Task: estimate the N12 result for the (001) surface plane of Ca3TaN3 (Cmcm, no. 63) (thickness t = 10.2 Å).
Answer: calculated band gap 0.65 eV

Task: estimate the r²SCAN-L result for a neutral niobium vacancy in Ba2GaNbO6 (P4/mmm, no. 123) (calculated in a cell of 40 atoms).
Answer: net spin moment of the cell 5 μB and largest spin moment on one atom 0.479 μB

Q: What does HSE06 give for the (100) surface plane of Sc2SbSe (Pnma, no. 62) (thickness t = 6.8 Å) (remark: doubtful: it includes the strain energy of another functional's geometry)?
A: The surface energy is 1.21 J/m2.

Task: estimate the N12-SX result for AgCrTiS4 (P2/m, no. 10).
Answer: calculated widest gap near the Fermi level 0.789 eV, calculated gap between filled and empty levels 0.789 eV and largest spin moment on one atom 2.739 μB

Task: estimate the r²SCAN result for V2MoOs (Fm-3m, no. 225).
Answer: volume 13.9 Å³/atom

Task: estimate the r²SCAN+D3(BJ) result for Sn5S6 (C2/m, no. 12).
Answer: formation energy -0.51 eV/atom

Task: estimate the PBEsol result for chlorine substituting for oxygen (site 1 of 3) in triclinic strontium magnesium molybdenum oxide (1 of 24 replaced) (remark: doubtful).
Answer: net spin moment of the cell 0.254 μB and largest spin moment on one atom 0.048 μB

Task: estimate the HSE06 result for a neutral Ta vacancy (6-fold site) in Ti3Ta3C4Si2 (P-3m1) (48-atom cell, from the pure elements) (remark: doubtful: it includes the strain energy of another functional's geometry).
Answer: formation energy 6.08 eV